Simulation summary

crystal	symmetry	system	method	remark	result
TiMo3S2Te6	P3m1	Bi substituting for Te (site 1 of 6), 1 in 24	rVV10	-	electronic density of states near the Fermi level (within about 0.4 eV) 0.362 states/eV per atom
Mo3VSe7Te	P3m1	point defect As_Se (site 4 of 7), 1-in-21 replacement	HSE06+D3(BJ)	-	electronic density of states near the Fermi level (within about 0.4 eV) 0.115 states/eV per atom; spin polarization around the Fermi energy 12.71 %; net spin magnetic moment per cell 2.58 μB; largest local magnetic moment (spin contribution) 1.094 μB
Li2NiO6I	R3	point defect Pt_Ni, 1-in-4 replacement	LDA	-	electronic density of states near the Fermi level (within about 0.4 eV) 0.387 states/eV per atom; spin polarization around the Fermi energy 8.14 %; net spin magnetic moment per cell 4.675 μB; largest local magnetic moment (spin contribution) 1.084 μB
Sn3Ge7Si2	C2	-	TM	-	electronic density of states near the Fermi level (within about 0.4 eV) 0.075 states/eV per atom
A15 Nb3Ir	-	point defect Ga_Ir, 25% Ga doping	HSE06	-	electronic density of states near the Fermi level (within about 0.4 eV) 0.625 states/eV per atom
Na2TcI6	R-3	point defect Cl_I, 1-in-24 replacement	r²SCAN+SOC	-	electronic density of states near the Fermi level (within about 0.4 eV) 0.798 states/eV per atom
Sc2MnPt9	P4/mmm	-	r2SCAN	-	electronic density of states near the Fermi level (within about 0.4 eV) 0.661 states/eV per atom; spin polarization around the Fermi energy 10.98 %; largest local magnetic moment (spin contribution) 4.065 μB
Ba2AlTe4	P21/m	point defect v_Ba^× (9-fold site), 28-atom supercell	HISS	doubtful	electronic density of states near the Fermi level (within about 0.4 eV) 0.005 states/eV per atom
Mg4In3	P63/m	-	mBEEF	-	electronic density of states near the Fermi level (within about 0.4 eV) 0.405 states/eV per atom
Zr2Ti3N5	Immm	-	PBEsol	-	electronic density of states near the Fermi level (within about 0.4 eV) 0.411 states/eV per atom
HfTiN2	R-3m	neutral Hf vacancy, 28-atom cell	HSE06	-	electronic density of states near the Fermi level (within about 0.4 eV) 0.212 states/eV per atom
NaBa2Ta3O9	P-3m1	point defect B_i^×, 30-atom supercell	TASK	-	electronic density of states near the Fermi level (within about 0.4 eV) 0.174 states/eV per atom
Sn6GeSi5	Pm	-	LDA	-	electronic density of states near the Fermi level (within about 0.4 eV) 0.077 states/eV per atom
Ca4MgAg3	P4/mmm	-	r²SCAN+D3(BJ)-ATM	-	electronic density of states near the Fermi level (within about 0.4 eV) 0.698 states/eV per atom
TaZn3	P4/mmm	point defect Al_Zn (next to 4 Ta and 8 Zn), 1-in-24 replacement	HSE06	-	electronic density of states near the Fermi level (within about 0.4 eV) 0.230 states/eV per atom
TiCo6P4	P-6m2	point defect S_P (6-fold site), 1-in-12 replacement	HISS	-	electronic density of states near the Fermi level (within about 0.4 eV) 0.337 states/eV per atom
VW2CN2	P-6m2	neutral V vacancy, 24-atom cell	BLYP	-	electronic density of states near the Fermi level (within about 0.4 eV) 0.351 states/eV per atom
Li2IrBr4Cl2	P-1	-	rev-vdW-DF2	-	electronic density of states near the Fermi level (within about 0.4 eV) 0.650 states/eV per atom; Li2IrCl6–Li2IrBr6 mixing energy (R-3 endmembers as reference) -0.562 meV atom⁻¹
SrLaAs2O8	I-4	Sn substituting for As (site 1 of 2), 1 in 4	SCAN	-	electronic density of states near the Fermi level (within about 0.4 eV) 0.842 states/eV per atom
CaIr2Ge2	I4/mmm	point defect Fe_Ir, 1-in-10 replacement	HSE06	-	electronic density of states near the Fermi level (within about 0.4 eV) 0.237 states/eV per atom
FeNi4Al3	Cmmm	-	r2SCAN	not the ground state	electronic density of states near the Fermi level (within about 0.4 eV) 0.606 states/eV per atom; spin polarization around the Fermi energy -33.04 %; largest local magnetic moment (spin contribution) 3.116 μB
Zr2PtPdCu2In2	P-4m2	-	HISS	-	electronic density of states near the Fermi level (within about 0.4 eV) 0.285 states/eV per atom
CaTiNbIr2	I-4m2	point defect v_Nb^×, 25-atom supercell	r2SCAN	-	electronic density of states near the Fermi level (within about 0.4 eV) 0.675 states/eV per atom
Hf2Ti3Al2C3	R-3m	point defect Sc_Ti (3-fold site), 1-in-12 replacement	r2SCAN	-	electronic density of states near the Fermi level (within about 0.4 eV) 0.318 states/eV per atom
InVSe2	P-6m2	-	SCAN+rVV10	-	electronic density of states near the Fermi level (within about 0.4 eV) 0.558 states/eV per atom
AlB2-type VB2	-	-	r2SCAN	-	electronic density of states near the Fermi level (within about 0.4 eV) 0.374 states/eV per atom
RhPtGa4	P4/mmm	point defect Pt_Rh^×, 48-atom supercell	HISS	doubtful	electronic density of states near the Fermi level (within about 0.4 eV) 0.379 states/eV per atom
La8SbP3Te4	R-3m	-	r²SCAN+D3(BJ)+SOC	-	electronic density of states near the Fermi level (within about 0.4 eV) 0.418 states/eV per atom
L12 Ni3Ge	Pm-3m	-	AM05	-	electronic density of states near the Fermi level (within about 0.4 eV) 0.707 states/eV per atom
SrPdSb	P63/mmc	-	TM	-	electronic density of states near the Fermi level (within about 0.4 eV) 0.600 states/eV per atom
TiNb2N3	P-6m2	neutral Ti vacancy, 48-atom cell	r2SCAN	-	electronic density of states near the Fermi level (within about 0.4 eV) 0.315 states/eV per atom
CaF2-type CoSi2	-	point defect Cd_Si, 25% Cd doping	r2SCAN	-	electronic density of states near the Fermi level (within about 0.4 eV) 0.567 states/eV per atom